{"compound": "Be4CsAs3", "space_group": "No. 123", "method": "DFT (PBEsol)", "computed VBM–CBM gap [eV]": 0.41}
{"compound": "C10H10O4Te2", "space_group": "No. 2", "system": "external pressure of 1.5 GPa", "method": "GW (G0W0 from r2SCAN)", "computed VBM–CBM gap [eV]": 4.34}
{"compound": "Ir2MgSe6", "space_group": "No. 65", "method": "DFT (PBEsol)", "formation energy per atom [eV/atom]": -0.19}
{"compound": "PdF2-type nickelous fluoride", "space_group": "No. 205", "system": "tetrahedral spin order", "method": "DFT (PBEsol)", "magnetic moment [μB/atom]": 0.00}